DFT results

Formula & Symmetry & Functional & Magnetization M [μB per atom] \\
\hline
AsKS2Sc2 & P-3m1, no. 164 & r²SCAN & 0.00 \\
Ga2Ge2MgO8 & P-1, no. 2 & r²SCAN & 0.00 \\
MoSTa & P4/nmm, no. 129 & r²SCAN & 0.00 \\
RbNa3Hg2 & P6/mmm & r²SCAN & 0.00 \\